Calculated properties

r2SCAN run on amorphous mixed oxide of indium, gallium and zinc in the atomic proportions 1:3:2, O atom (neighbours Ga at 1.81 Å (which has 4 O), In at 2.11 Å (5 O), In at 2.34 Å (5 O); 2.06 Å from the defect) at an O vacancy (charge +2; the missing O was bonded to 1 In, 1 Ga and 1 Zn; nearest metals Zn at 1.7 Å, Ga at 2.0 Å, In at 2.3 Å, Ga at 2.6 Å and Ga at 2.8 Å) (remark: such values missed their lab check; a learned potential made the glass) finished: oxygen-17 quadrupolar coupling C_Q = 6.33 MHz, asymmetry ηQ of the quadrupole coupling tensor = 0.41
B2GP-PLYP-D3(BJ)//ωB97X-D3(BJ) run on the gas-phase ion-pair formation e⁻ + CoClBr → CoCl⁺ + Br⁻ + e⁻ (remark: not checked against measurements) finished: 0 K thermochemical limit for the reaction = 9.06 eV
r2SCAN+rVV10 run on P42/nmc Hf0.5Zr0.5O2 containing 6.25 cation% La, compensating O vacancies on 1.56% and further uncompensated O vacancies on 1.56% of the O sites, unstressed, disorder represented by a single Hf15Zr15La2O62 quasirandom cell (remark: the tetragonal cell is distorted, and is tetragonal only on average; the cell is held, and may deform if free) finished: effective polar optical phonon frequency = 116 cm⁻¹
ωB97M-V//ωB97X-D3(BJ) run on the gas-phase abstraction Pt(MeCp)(CH3)3 + NH2 → Pt(MeCp)(CH2)(CH3)2 + NH3 (remark: this method missed its lab check on transition metals' reaction enthalpies) finished: reaction enthalpy ΔHr (298 K) = -29.8 kJ mol⁻¹, reaction Gibbs energy ΔrG at 100 °C and 1 bar = -31.0 kJ mol⁻¹, reaction Gibbs energy ΔrG at 200 °C and 1 bar = -31.6 kJ mol⁻¹, reaction Gibbs energy ΔrG at 300 °C and 1 bar = -32.4 kJ mol⁻¹, reaction Gibbs energy ΔrG at 400 °C and 1 bar = -33.3 kJ mol⁻¹
LDA run on Ge-substituted ZrO2 (monoclinic, P21/c) with a Ge cation fraction of 6.25%, on a (001) polar-phase template at +3% epitaxial strain, in its own energetically favored orientation, one Zr30Ge2O64 quasirandom configuration (remark: not checked against measurements) finished: calculated energy band gap (counting any defect levels) = 3.4 eV
HSE06 on r2SCAN geometries run on low-density amorphous InGaZnO4 (5.24 g/cm³), O atom (bonded to 1 Ga and 2 Zn; 3.34 Å from the defect) at an O vacancy holding two H (charge +2; as one H on metal and a hydroxyl; the missing O was bonded to 2 Ga and 2 Zn; nearest metals Ga at 1.8 Å, Ga at 1.9 Å, Zn at 2.6 Å, Zn at 3.4 Å and Zn at 3.6 Å) (remark: such values missed their lab check; a learned potential made the glass; includes a lasting rearrangement of the glass) finished: oxygen-17 quadrupolar coupling C_Q = -3.46 MHz
DD-PBE0 run on one N atom replacing one O atom in amorphous In-Ga-Zn oxide (In:Ga:Zn atomic ratio 4:1:1), O position with first-shell In at 2.11, 2.11, 2.11 Å in the undefected host, EF at the CB minimum, (1/2)N2 and (1/2)O2 as energy references (remark: a learned potential made the glass; not checked against measurements, and a related check on crystals missed; a single hole may be bound too weakly; one site in one model; may include the glass's own relaxation) finished: charged-state formation energy (q = 0) = 4.75 eV
PBEsol on HSE06 geometries run on amorphous HfO2 on an amorphous InGa3Zn2O8 substrate, model's 14 Hf atoms bonded to seven O in the amorphous HfO2 in a stack (remark: atoms' shifts narrowly missed their lab check; one small model of the interface; the frozen core made Hf's shifts 21% too large in test molecules) finished: mean initial-state Hf 4f BE shift vs. the mean line inside the a-HfO2 = -0.01 eV, lowest initial-state Hf 4f BE shift with respect to the average line position inside the a-HfO2 = -0.49 eV, highest initial-state Hf 4f CLS from the average line in the interior of the amorphous HfO2 = 0.30 eV
DD-PBE0 run on one Cl atom replacing one O atom in amorphous In-Ga-Zn oxide (In:Ga:Zn atomic ratio 1:2:1), mean over sites, EF = E_CBM, vs. ½Cl2 and ½O2 (remark: a learned potential made the glass; not checked against measurements; some of its traps are shallow in r2SCAN, and may ionise in a larger cell) finished: charged-state formation energy (q = -1) = 2.54 eV
binary-encounter-Bethe (BEB) theory on Hartree-Fock orbitals with an ωB97M-V threshold run on gaseous MgCl(OtBu), name: (tert-butoxo)chloromagnesium (remark: not checked against measurements) finished: maximum total electron-impact ionization cross section = 18.0 Å², electron ionization (EI) cross-section peak energy = 74 eV
ωB97M-V//PBE0-D3(BJ) run on gaseous Pd(tfac)2, tfac: trifluoroacetylacetonato finished: ground-state spin multiplicity = 1
RPBE ΔSCF on r2SCAN+rVV10 geometries run on clean Si-Co-Si trilayer-terminated CoSi2(111), O atom (in C4CoO4; bonded to C; O-C 1.15 Å; one of 6 alike) of reacted Co2(CO)8 (split into 2 × C4CoO4 (on Co and Si)), 0.91 nm⁻² coverage (remark: its lab check passed, but had no case like this; other products may be lower) finished: O 1s BE (vs. EF, one-point calibration to experiment) = 532.55 eV
B2GP-PLYP-D3(BJ)//ωB97X-D3(BJ) run on gas-phase DEA channel CoF(NH2) + e⁻ → CoF⁻ + NH2 (remark: not checked against measurements) finished: 0 K thermochemical limit for the reaction = 2.10 eV
ωB97X-D3(BJ) run on gas-phase reaction HfCp2Cl2 + cyclo[OSiH2OSiH2] → Hf(OSiH2OSiH2Cl)Cp2Cl, second reactant: a molecular model of a siloxane ring of two Si; surface modeled: silica finished: ΔS_rxn at 298 K and 1 bar = -152.8 J/(mol K), zero-point energy correction to the reaction enthalpy = 3.0 kJ mol⁻¹
RPBE on r2SCAN geometries run on Al3Sc in #221, Cr_Al center (remark: not checked against measurements) finished: Cr impurity formation energy, referenced to bulk Cr and bulk Al = 0.83 eV
RPA+rSE@PBEsol//r2SCAN+rVV10 run on HCl/h-BN (freestanding monolayer), molecular adsorbate, areal density 0.74 nm⁻² (remark: not checked against measurements) finished: adsorbate binding energy Eb (more negative = stronger binding) = -0.15 eV
rev-vdW-DF2 run on Ti-doped Pd(111) (one substitutional dopant, site 4.5 Å below the surface) finished: height of Ti relative to the top atomic plane of the clean surface = -4.48 Å, off-site displacement of Ti = 0.03 Å, distance from the titanium atom to its nearest palladium neighbor = 2.69 Å, net charge on titanium (Bader partitioning) = 1.49 e, maximum displacement of the host atoms = 0.04 Å
transition-state theory on optB88-vdW//r2SCAN+rVV10 (no better than guessing on published processes) run on clean silicon (100) with p(2×2) buckled dimers versus amorphous Al2O3 with OH groups at a density of 7.2 nm⁻², initial uptake of Si2H6 with no inhibitor, partial pressure of the precursor: 10 Pa (remark: r2SCAN+rVV10 missed its lab check on sticking probabilities; first steps on ideal surfaces, not a film's selectivity; one patch of a glass that a learned potential made; the limits are for a further step that takes 1 s or no time; the slab has a lower form; this approach missed its lab check on selectivity) finished: log10(uptake rate on bare Si / uptake rate on Al2O3) at 500 °C (lower bound) = 3.2, log10(uptake rate on bare Si / uptake rate on Al2O3) at 600 °C (lower bound) = 2.8, upper bound of log₁₀ of the uptake rate on bare silicon relative to Al2O3 at 500 °C = 5.1, upper bound of log₁₀ of the uptake rate on bare silicon relative to Al2O3 at 600 °C = 4.5
HSE06 (partly with r2SCAN force constants) + T-matrix and Boltzmann transport run on Si, Se_Si center, +2 charge state, 1 × 10²⁰ defects per cm³, excluding phonon scattering by free carriers (remark: the same calculation in r2SCAN missed its lab check on dopants that give free carriers; from a small supercell, whose images affect the defect strongly) finished: avg. phonon-defect relaxation rate 1/τ_def (f = 1 THz) = 0.12 ns⁻¹, avg. phonon-defect relaxation rate 1/τ_def (f = 1.5 THz) = 0.71 ns⁻¹, avg. phonon-defect relaxation rate 1/τ_def (f = 2 THz) = 3.1 ns⁻¹, avg. phonon-defect relaxation rate 1/τ_def (f = 3 THz) = 66 ns⁻¹, avg. phonon-defect relaxation rate 1/τ_def (f = 4 THz) = 100 ns⁻¹, avg. phonon-defect relaxation rate 1/τ_def (f = 6 THz) = 69 ns⁻¹
HSE06 on r2SCAN geometries run on amorphous In-Ga-Zn oxide (In:Ga:Zn = 3:1:2), O atom (bonded to 1 In, 1 Ga and 1 Zn; 2.04 Å from the defect) at interstitial H (charge +1; as a hydroxyl; nearest metals In at 2.6 Å, In at 2.7 Å, In at 2.8 Å, Ga at 2.8 Å and In at 2.9 Å) (remark: such values missed their lab check; a learned potential made the glass) finished: oxygen-17 quadrupolar coupling C_Q = -5.23 MHz
r2SCAN on r2SCAN+rVV10 geometries run on bare Rh(111), surface Rh atom (bonded to 9 Rh, and to Mg of the adsorbate; level with the adsorbate-free surface's top heavy atom; one of 3 alike) beside reacted MgCp2 (split into C5H5Mg (on Rh) and C5H5 (on Rh)), coverage 1.01 per nm² (remark: other products may be lower) finished: ground-state q_Bader(Rh) = -0.32 e, QTAIM charge of Rh in the presence of the core hole, including the hole's charge = -0.39 e
ωB97M-V//ωB97X-D3(BJ) run on gas-phase dissociation Ga(O2CH)2⁻ (rearranged) → Ga(O2CH) + O2CH⁻ (remark: not checked against measurements) finished: 0 K dissociation energy = 1.51 eV
HSE06 run on ZrO2:(Sr,Ta) in the polar Pca2₁ phase, on 3.12% and 6.25% of cation sites respectively, unstressed, disorder represented by a single Zr29Ta2SrO64 quasirandom cell (remark: not checked against measurements) finished: a = 5.277 Å, lattice constant b = 5.063 Å, c lattice parameter = 5.093 Å
HSE06 (partly with r2SCAN force constants) + T-matrix and Boltzmann transport run on 3C-SiC in F-43m, Pt on C's site, charge +2, no free-carrier scattering, 1e20 defects/cm³ (remark: the same calculation in r2SCAN missed its lab check on dopants that give free carriers; from a small supercell, whose images affect the defect strongly) finished: LTC at 300 K with the defect modelled solely by its mass difference ΔM = 168 W m⁻¹ K⁻¹
HSE06 ΔSCF on r2SCAN+rVV10 geometries run on OH-terminated anatase TiO2(001) (4.7 terminal OH nm⁻²), Si atom (in C5H16NSi, which has no bond to the surface; bonded to 3 C and N) of reacted SiMe3(NMe2) (turned into C5H16NSi (with H from the slab, with no bond to the surface)), 0.78 nm⁻² coverage (remark: its lab check passed, but had no case like this; the real surface's full reconstruction is left out; other products may be lower) finished: Si 2p3/2 XPS binding energy referred to the vacuum level of the surface before adsorption and calibrated to a single measured peak = 107.42 eV
r2SCAN run on monoclinic HfO2 in P21/c, C on O's site next to Lu on Hf's site, charge 0, at a 3-fold site of O, C1 symmetry, atom: the defect's C, with 1 O and 2 Hf as neighbours finished: maximum eigenvalue of the atom's 3×3 on-site Hessian block (all other atoms frozen) = 28.2 eV/Å², intermediate principal value of the onsite force-constant tensor Φii (all other atoms clamped) = 13.6 eV/Å², smallest eigenvalue of the on-site force-constant matrix with all other atoms held fixed = 6.06 eV/Å²
r2SCAN run on amorphous mixed oxide of indium, gallium and zinc in the atomic proportions 1:3:6, O atom (bonded to 2 Ga and 2 Zn; 2.62 Å from the defect) at an O vacancy (charge +2; the missing O was bonded to 1 Ga and 3 Zn; nearest metals Zn at 2.1 Å, Zn at 2.4 Å, Ga at 2.5 Å, Ga at 2.9 Å and Zn at 3.2 Å) (remark: not checked against measurements; a learned potential made the glass; the structure isn't a minimum in HSE06; includes a lasting rearrangement of the glass; without the cell's charged background, about 0.2 eV higher per unit of positive charge; with the core hole its sign may differ) finished: initial-state contribution to the O 1s binding energy shift from the average over O atoms in the defect-free film = 0.51 eV, initial-state ΔBE(O 1s) vs. the same atom without the defect = -0.06 eV
ωB97X-D3(BJ) run on gaseous WHF⁻, quartet, anion of: fluorohydridotungsten (remark: a ground state's spin is unsure) finished: ω_harm (mode 1 of 3, numbered by increasing wavenumber) = 361 cm⁻¹, ω_harm (mode 2 of 3, numbered by increasing wavenumber) = 564 cm⁻¹, ω_harm (mode 3 of 3, numbered by increasing wavenumber) = 1726 cm⁻¹
r2SCAN+rVV10 run on dysprosium-doped wurtzite AlN (4.17% of cation sites), zero stress, single Al46Dy2N48 SQS, lowest-energy unconstrained switching path found, 48 f.u. reversed (remark: 4f levels left out) finished: saddle-point volume per cation site = 21.69 Å^3, axial ratio c/a of the saddle-point configuration = 1.616, calculated energy band gap (at the transition state) = 4.1 eV
PBEsol run on polar orthorhombic (Pca21) HfO2 with Ce on 12.5% of the cation sites, single-domain (111) epitaxial film at +2% in-plane biaxial strain, single Hf28Ce4O64 SQS, 1 ∥ long axis, 3 ∥ polarization defined relative to the fluorite phase (remark: not checked against measurements) finished: elastic constant C44 = 78 GPa, elastic constant C55 = 61 GPa, elastic constant C66 = 98 GPa
PBE0-D3(BJ) run on gaseous ReF (remark: a ground state's spin is unsure) finished: distance from the central Re to the ligand F atom = 1.828 Å, IAO atomic charge at the Re centre = 0.47 e, central-atom Re charge from Bader charge analysis = 0.62 e
ωB97M-V//ωB97X-D3(BJ) run on the gas-phase dissociative ionization e⁻ + OsI → Os + I⁺ + 2 e⁻ (remark: not checked against measurements; includes a large, rough spin-orbit shift) finished: 0 K thermochemical limit for the reaction = 12.65 eV